Calculated properties

With PBEsol on r2SCAN+rVV10 geometries, we obtain for Gd/F co-substituted rutile TiO2 (1 Ti-site Gd and 1 O-site F per 16 f.u.) (lowest arrangement found, stress-free, space group Cm, the ideal rutile cell's axes a ≤ b) (remark: not checked against measurements; the rutile cell can't hold a distortion that may lower it) an average titanium Born charge along a of 5.89 e, a mean Born effective charge Z*_bb of Ti of 5.94 e, a mean titanium Born dynamical charge along c of 7.08 e, an average gadolinium Born charge along a of 3.86 e, a mean Born effective charge Z*_bb of Gd of 4.26 e and a mean gadolinium Born dynamical charge along c of 5.20 e.
Calculations on B-doped anatase TiO2 (3 B substituting for Ti and 1 interstitial B per 12 formula units) (lowest arrangement found, stress-free, space group P1, the ideal anatase cell's axes a ≤ b) with PBEsol on r2SCAN+rVV10 geometries (remark: not checked against measurements) yield an average titanium Born charge along a of 5.76 e, a mean Born effective charge Z*_bb of Ti of 5.52 e, a mean titanium Born dynamical charge along c of 5.05 e, an average boron Born charge along a of 3.30 e, a mean Born effective charge Z*_bb of B of 2.87 e and a mean boron Born dynamical charge along c of 2.27 e.
With PBEsol on r2SCAN+rVV10 geometries, we obtain for a periodic anatase TiO2/ZrO2 (001) heterostructure (2 and 1 cation planes in turn, stress-free, space group C2/c, the ideal anatase cell's axes a ≤ b) (remark: not checked against measurements) an average titanium Born charge along a of 6.12 e, a mean Born effective charge Z*_bb of Ti of 6.12 e, a mean titanium Born dynamical charge along c of 5.25 e, an average zirconium Born charge along a of 5.35 e, a mean Born effective charge Z*_bb of Zr of 5.35 e and a mean zirconium Born dynamical charge along c of 5.64 e.
With PBEsol on r2SCAN+rVV10 geometries, we obtain for Ruddlesden-Popper Sr5Ti4O13 with 2 K for Sr and 2 Ta for Ti in 2 formula units (lowest arrangement found, stress-free, space group C2, the ideal Ruddlesden-Popper cell's axes a ≤ b) (remark: not checked against measurements) an average titanium Born charge along a of 6.89 e, a mean Born effective charge Z*_bb of Ti of 6.89 e, a mean titanium Born dynamical charge along c of 5.62 e, an average tantalum Born charge along a of 7.80 e, a mean Born effective charge Z*_bb of Ta of 7.81 e and a mean tantalum Born dynamical charge along c of 6.56 e.
With PBEsol on r2SCAN+rVV10 geometries, we obtain for a perovskite cell of 8 BaTiO3 units with co-substitution of 1 Ba by Ca and 1 Ti by Hf (one quasi-random cell, stress-free, space group R3m, pseudocubic axes a ≤ b ≤ c) (remark: not checked against measurements) an average titanium Born charge along a of 6.04 e, a mean Born effective charge Z*_bb of Ti of 6.04 e, a mean titanium Born dynamical charge along c of 6.04 e, an average hafnium Born charge along a of 6.57 e, a mean Born effective charge Z*_bb of Hf of 6.57 e and a mean hafnium Born dynamical charge along c of 6.57 e.
Calculations on anatase TiO2 with 1 B for Ti and 1 interstitial H in 16 formula units (lowest arrangement found, stress-free, space group P1, the ideal anatase cell's axes a ≤ b) with PBEsol on r2SCAN+rVV10 geometries (remark: not checked against measurements) yield an average titanium Born charge along a of 6.47 e, a mean Born effective charge Z*_bb of Ti of 6.28 e, a mean titanium Born dynamical charge along c of 5.55 e, an average boron Born charge along a of 2.27 e, a mean Born effective charge Z*_bb of B of 2.99 e and a mean boron Born dynamical charge along c of 2.83 e.
Calculations on perovskite BaTiO3 with 2 Pb for Ba in 8 formula units (one quasi-random cell, stress-free, space group Cm, pseudocubic axes a ≤ b ≤ c) with PBEsol on r2SCAN+rVV10 geometries (remark: not checked against measurements) yield an average titanium Born charge along a of 6.54 e, a mean Born effective charge Z*_bb of Ti of 6.54 e, a mean titanium Born dynamical charge along c of 5.61 e, an average oxygen Born charge along a of -3.18 e, a mean Born effective charge Z*_bb of O of -3.18 e and a mean oxygen Born dynamical charge along c of -2.89 e.